When K2Li4LaAcAs4 in C2/m is calculated with r2SCAN+SOC (remark: doubtful: it includes the strain energy of another functional's geometry), the mixing enthalpy with respect to P-3m1 KLi2AcAs2 and P-3m1 KLi2LaAs2 is 2.997 meV per atom.